Q: What does HSE06 ΔSCF on r²SCAN+rVV10 geometries give for an N atom (in C11H24HfN3; bonded to 2 C and Hf; N-C 1.45 Å, N-Hf 2.12 Å) of reacted HfCp(NMe2)3 (turned into C11H24HfN3 (with H from the slab, on O)) on β-Si3N4(0001) surface with 6.0 OH and 6.0 NH groups per nm² (coverage 0.67 per nm²) (remark: its lab check passed, but had no case like this; the surface is metastable, as it has a lower form; other products may be lower)?
A: The N 1s binding energy (referenced to the vacuum level of the adsorbate-free surface, calibrated to one measured line) is 402.53 eV and the ΔE_B(N 1s) relative to the substrate line is -0.38 eV.

Task: estimate the CCSD(T)//ωB97X-D3(BJ) result for the metathesis reaction InH2(CH3) + BH3 → InH3 + BH2CH3 in the gas phase (remark: not checked against measurements).
Answer: enthalpy change of the reaction at 298 K -27.6 kJ mol⁻¹

Task: estimate the r²SCAN result for a Ga atom (bonded to 4 O at 1.85 to 1.92 Å) in indium gallium oxide (amorphous, 3 In per 1 Ga) (defect-free, quenched sample 7) (remark: such values missed their lab check; a learned potential made the glass).
Answer: ⁷¹Ga quadrupole coupling constant (C_Q) 14.4 MHz and quadrupole asymmetry parameter η 0.79

Q: What does binary-encounter-Bethe (BEB) theory on G0W0 levels//ωB97X-D3(BJ) give for gaseous ZrCl2(NH2) (name: amidodichlorozirconium) (remark: not checked against measurements)?
A: The Maxwellian EII rate coefficient at kT_e = 2 eV is 6.5e-16 m³/s, the Maxwellian EII rate coefficient at kT_e = 3 eV is 4.3e-15 m³/s, the Maxwellian EII rate coefficient at kT_e = 5 eV is 2.4e-14 m³/s and the Maxwellian EII rate coefficient at kT_e = 10 eV is 1.1e-13 m³/s.

Q: What does r²SCAN give for an O atom (of a hydroxyl; neighbours Ga at 1.93 Å (which has 4 O), Zn at 2.08 Å (5 O), In at 2.22 Å (6 O); H at 1.015 Å; 1.01 Å from the defect) at interstitial H (charge -1; as a hydroxyl; nearest metals Ga at 2.4 Å, Zn at 2.5 Å, In at 2.6 Å, In at 2.8 Å and In at 2.9 Å) in amorphous indium gallium zinc oxide with an atomic ratio of In:Ga:Zn = 3:1:1 (remark: not checked against measurements; a learned potential made the glass; it may ionize in a larger cell; metals trap two of the electrons, and in HSE06 such forms are almost never as stable as charge +1; includes a lasting rearrangement of the glass; without the cell's charged background, about 0.2 eV higher per unit of positive charge; with the core hole its sign may differ)?
A: The initial-state O 1s core-level binding energy shift relative to the O average in the defect-free film is 1.31 eV and the defect-induced initial-state shift in the O 1s binding energy of the same atom is 1.21 eV.

Q: What does r²SCAN on HSE06 geometries give for Zr on the Hf site paired with Y on the Hf site (Zr_{Hf}–Y_{Hf}) in hafnium oxide in Pca2_1, orthorhombic (charge 0, spin 1/2, about C1 symmetry, nucleus: O with 2 Hf at 2.02 to 2.13 Å and 1 Y at 2.43 Å, 2.35 Å from the atom with the most spin) (remark: the electron may be partly the host's own; in a test radical the isotropic part was over 25% off the all-electron value)?
A: The isotropic part of the ¹⁷O hyperfine tensor is -55.0 MHz and the electron–nuclear dipolar coupling constant T for ¹⁷O (A∥ = A_iso + 2T) is -55.9 MHz.

Task: estimate the LAK on r²SCAN geometries result for crystalline AlSb (F-43m) containing 6.25 Mg_Al impurities per hundred Al sites (1.1×10²¹ cm⁻³) (periodic array of neutral dopants, at the undoped r2SCAN+rVV10 lattice, no spin-orbit coupling) (remark: not checked against measurements).
Answer: M_rms·V_cell for dopant scattering of holes (q = 0.72 Å⁻¹, states 0.22 eV from E_v) 85 eV Å³

Q: What does r²SCAN+rVV10 give for a short-circuited HfN(110)/wurtzite AlN(0001)/HfN(110) capacitor (8 cation planes thick, rock-salt HfN strained to fit the film, abrupt single-domain model, planes counted from the interface that the polarization points away from) (remark: not checked against measurements)?
A: The plane-resolved DOS at E = E_F in cation plane no. 7 is 0.0018 per eV per cation and the plane-resolved DOS at E = E_F in cation plane no. 8 is 0.0097 per eV per cation.

Task: estimate the ωB97M-V/SMD//B3LYP-D4 result for the aqueous-phase reaction of NH2O⁻ with the hydrogen-terminated Si10 cage that cleaves the SiH(OH)-Si bond at an edge site representing the (100) surface (3 further explicit waters, etchant at 1 mol/L, associative path) (remark: this method missed its lab check).
Answer: electronic energy of the product complex relative to the isolated reactants -146.9 kJ mol⁻¹

Q: What does binary-encounter-Bethe (BEB) theory on G0W0 levels//ωB97X-D3(BJ) give for gaseous ZrF2(NH2) (name: amidodifluorozirconium) (remark: not checked against measurements)?
A: The total EI cross section (8 eV) is 0.138 Å², the total EI cross section (10 eV) is 0.461 Å², the total EI cross section (12 eV) is 0.897 Å², the total EI cross section (15 eV) is 1.64 Å², the total EI cross section (20 eV) is 3.59 Å² and the total EI cross section (30 eV) is 6.30 Å².

Task: estimate the r²SCAN+rVV10 result for a Sn atom (in C4H12N2Sn; bonded to 2 N, and to 2 O of the surface) of the adsorbed product of the step O-H* + O-Sn(NMe2)3* → (O)2Sn(NMe2)2* + HNMe2 (earlier: Sn(NMe2)4 binds at O-H and loses NMe2 as HNMe2) on amorphous InGaZnO4 with 6.9 OH per nm² (coverage 0.86 per nm²) (remark: one small patch, and a learned potential made the glass; the surface is metastable, as it has a lower form; the product may have lower forms).
Answer: shortest Sn-N bond distance 2.02 Å, longest Sn–N bond length 2.03 Å, shortest adsorbate–surface Sn–O distance 2.01 Å, longest adsorbate–surface Sn–O bond 2.05 Å and vertical distance above the highest heavy atom of the adsorbate-free surface 1.1 Å

Q: What does r²SCAN on r²SCAN+rVV10 geometries give for the reaction Si-C + HCl → Si-Cl + H-C of one molecule with one Si-C bond in amorphous Si-O-C network in which 9% of the atoms are C and none are H (model stoichiometry Si42C10O64) (at one 1.88 Å bond picked for a low transition state, with the attacked Si bonded to 2 O and 2 C, and the leaving C to 4 Si at angles of 87°, 109° and 139° to the bond) (remark: the same calculation in r2SCAN+rVV10 missed its lab check on reaction energies; the glass is a bond-switching model)?
A: The reaction energy relative to the gas-phase molecule and the pristine glass (negative = exothermic) is 1.07 eV.